Computed values

Q: What does r2SCAN give for YbNiC₂ (space group Amm2, #38)?
A: The average imaginary part of the interband relative permittivity (800–2500 nm) is 8.8.

Q: What does r2SCAN give for Sr₄Pt₃Si (space group Pmm2, #25)?
A: The average imaginary part of the interband relative permittivity (800–2500 nm) is 17.

Task: estimate the r2SCAN result for CaAu5Al (space group I-4m2).
Answer: average imaginary part of the interband relative permittivity (800–2500 nm) 39

Q: What does r2SCAN give for CaLa₃Pd₈ (space group R3m, #160)?
A: The average imaginary part of the interband relative permittivity (800–2500 nm) is 39.